Calculated properties

Calculations on orthorhombic Sb2S3(100) on trigonal CaMg2Sb2(0001) with r2SCAN+rVV10 with HSE06 band edges yield a valence band discontinuity ΔE_v (positive if higher in Sb2S3) of -1.55 eV and a conduction band discontinuity ΔE_c (positive if higher in Sb2S3) of -0.94 eV.